First-principles data

Crystal  Symmetry  Method  Remark  Result
Ru2ScSi2  I4/mmm  r²SCAN  -  relative excess of N(E) just below EF over N(E) just above 17 %; electronic density of states N(E) just above or just below EF, whichever is smaller 0.40 per eV per atom
I2O2W (110) surface  I4/m  r2SCAN+D4  -  ionisation energy 5.80 eV
AlFe24Si17Ti6  Immm  r²SCAN  -  formation energy with respect to competing phases 6 meV/atom
Co3Cu3O8  C2/m  r2SCAN+U  -  net magnetization 0.00 μB per atom
GaMnO3  Pnma  r²SCAN  -  cell volume per atom 10.4 Å³ per atom
LiCa6NiGe2O12  R32  r²SCAN  -  cell volume per atom 11.5 Å³ per atom
Ga4Se3S  P3m1  G0W0 with spin-orbit coupling  -  calculated bandgap energy 2.29 eV
MoSe5TiV  P-3  r2SCAN+rVV10  the magnetic order is undecided  maximum local moment m_max 2.21 μ_B; saturation magnetization 0.00 T; absolute spin polarisation at the Fermi level 3 %; energy change from FM to the most stable non-FM ordering -49 meV per magnetic atom